Calculated properties

When AgNO [C2/m] is calculated with r2SCAN+rVV10, the theoretical E<sub>g</sub> is 1.5 eV.
We ran r2SCAN meta-GGA on Ba<sub>2</sub>YIrO<sub>6</sub> [Fm-3m] and found that its highest magnetic moment on any atom is 0.86 Bohr magnetons, its net magnetization is 0.16 T, its abs((N_↑ − N_↓)/(N_↑ + N_↓)) at E<sub>F</sub> is 100 % and its energy of the lowest non-ferromagnetic order relative to the ferromagnetic state is 20 meV per magnetic atom.
We ran DFT (PBEsol) on FeRuSi [Pnma] and found that its mean atomic volume is 12 Å³/atom.
We ran HSE06 hybrid DFT on LiBaF<sub>3</sub> [Pm-3m] and found that its magnetization M is 0.0 μB per atom.